DFT results

According to HSE06 on r²SCAN geometries, an O atom (bonded to 3 In and 1 Zn at 2.00 to 2.22 Å) in amorphous multicomponent oxide with In, Ga and Zn cations in a mole ratio of 3:2:1 (melt-quench model no. 5, without defects) (remark: such values missed their lab check; a learned potential made the glass) has a ¹⁷O C_Q of 1.08 MHz. At the r²SCAN ΔSCF on r²SCAN+rVV10 geometries level, a C atom (in C6H18Cl2GeSbSi2; bonded to 3 H and Si; one of 6 alike) of the adsorbed product of the step O-GeCl3* + Sb(SiMe3)3 → O-GeCl2(Sb(SiMe3)2)* + SiMe3Cl (earlier: GeCl4 binds at O-H and loses Cl as HCl) on α-cristobalite SiO2 (101) with silanol number α_OH = 4.9 nm⁻² (single silanols) (at a coverage of 0.61/nm²) (remark: its lab check passed, but had no case like this; the product may have lower forms; less sure, as electrons probably drifted into a level that the hole pulls down) shows a BE(C 1s) relative to E_vac of the surface prior to adsorption (single-line experimental calibration) of 289.68 eV.